Calculated properties

We ran hybrid DFT (HSE06) on LuNi5 (No. 191) ([0001] axis strained uniaxially by +3%) (remark: doubtful: the run may have ended in a false, metastable or unconverged electronic or spin state) and found that its density of states within about 0.2 eV of the Fermi level is 0.348 states/eV per atom, its spin polarisation near the Fermi level is -29.95 % and its largest spin moment on one atom is 0.852 μB.
When beta-TeO2 ((001) in-plane biaxial strain of -4.5%, no out-of-plane cell relaxation) is calculated with r2SCAN+D3(BJ), the electron effective mass is 0.45 m_e.
We ran hybrid DFT (HSE06) on RbPH (No. 1) and found that its calculated smallest direct gap is 2.822 eV, its shear modulus (Hill average) is 4.36 GPa, its Young's modulus (Hill average) is 11.53 GPa, its Poisson's ratio (Hill average) is 0.322, its longitudinal speed of sound in a polycrystal is 2.733 km/s and its transverse speed of sound in a polycrystal is 1.400 km/s.
When In7Te (No. 225) ([110] axis strained uniaxially by -1.5%) is calculated with DFT (PBEsol), the calculated band gap is 0.00 eV.
We ran DFT (r2SCAN) on Li10Zn4O9 (No. 137) and found that its calculated smallest direct gap is 2.958 eV.
We ran DFT (LDA) on UGa3 (No. 221) and found that its magnetic moment is 0.00 μB/atom.
We ran DFT (r2SCAN) on InGaAlSb3 (No. 107) and found that its density of states within about 0.2 eV of the Fermi level is 0.449 states/eV per atom.
When MnGe (No. 198) is calculated with DFT (r2SCAN) (remark: doubtful), the formation energy is -0.07 eV/atom.
We ran DFT (PBEsol) on Mg4PtPdGe2 (No. 187) and found that its volume is 17.6 Å³/atom.
When Mg6GeO8 (Fm-3m) (-0.8% biaxial strain in the (001) plane) is calculated with DFT (r2SCAN), the volume is 9.7 Å³/atom.
When In2Ga2BAs5 (Cm) (-1% uniaxial strain along [100]) is calculated with hybrid DFT (HSE06), the calculated smallest direct gap is 0.980 eV, the energy relative to the unstrained cell is 1.131 meV/atom and the uniaxial stress, positive in tension is -1.395 GPa.
When B5P2AsSb2 (R3m) is calculated with PET-MAD-S 1.6 (machine-learned potential), the lowest optical phonon at the zone centre (negative if imaginary) is 47.87 cm⁻¹.
When sulvanite-type Cu3TaS4 (P-43m) is calculated with DD-r2SCANH, the calculated smallest direct gap is 3.639 eV.
When BaCdAsF (P4/nmm) (+1.5% uniaxial strain along [001]) is calculated with DFT (LDA), the volume is 22.0 Å³/atom.
We ran DFT (r2SCAN) on MnFe5CoGe (P2/m) (+1% biaxial strain in the (100) plane) and found that its longest distance from Mn to its first shell of neighbours is 2.945 Å and its strain normal to the (100) plane is -0.470 %.
We ran r2SCAN+rVV10 on SnBr2 (No. 62) ([001] axis strained uniaxially by -1.5%) and found that its longest distance from Sn to its first shell of neighbours is 3.788 Å and its mean transverse strain is 0.541 %.